Calculated properties

When the (100) Cr$_3$Mo$_2$O$_{12}$ surface (Pbcn) (slab: large) is calculated with the study of adsorption in HSE06+D4 (starting from r2SCAN's structures), the OH adsorption energy (HSE06+D4) is 2.23 eV.